According to DFT (r2SCAN), CaZn2Al3 (P6/mmm) has a permittivity at 633 nm (ε1) of -10 and a permittivity at 633 nm (ε2) of 29. According to DFT (r2SCAN), Pt$_9$SnSb$_2$ (P2/m, No. 10) has a permittivity at 633 nm (ε1) of 19 and a permittivity at 633 nm (ε2) of 35. At the DFT (r2SCAN) level, Pd$_5$Cu$_2$In (I4/mmm, No. 139) shows a permittivity at 633 nm (ε1) of -9.5 and a permittivity at 633 nm (ε2) of 18. At the DFT (r2SCAN) level, Ba2AuAl3 (Fmmm) shows a permittivity at 633 nm (ε1) of -4.3 and a permittivity at 633 nm (ε2) of 5.9.